Simulation summary

| Crystal | System | Functional | Remark | Result |
|---|---|---|---|---|
| atomic H adsorbed on Si-terminated NbSi2(10-12) precovered with 13.7 Si per nm² | 1.53 nm² cell | rev-vdW-DF2 | the layer has a lower arrangement that the search missed | d(H_ads–Si_surf), shortest 1.51 Å |
| atomic H adsorbed on Si-terminated C54-TiSi2(111) precovered with 13.9 H per nm² | surface cell area 1.36 nm² | rev-vdW-DF2 | the surface itself rearranges; may include a further rebuilding of the surface | d(H_ads–Si_surf), shortest 1.61 Å; d(H_ads–Ti_surf), shortest 1.97 Å |